{"compound": "Dy6Ni16Si7", "space_group": "Fm-3m", "method": "GGA-PBEsol", "shear modulus G [GPa]": 73, "Young's modulus E [GPa]": 190}
{"compound": "hexagonal Ca4CuAsS3", "space_group": "P63/mmc, No. 194", "method": "r2SCANh", "atomic volume [A^3/atom]": 22.1}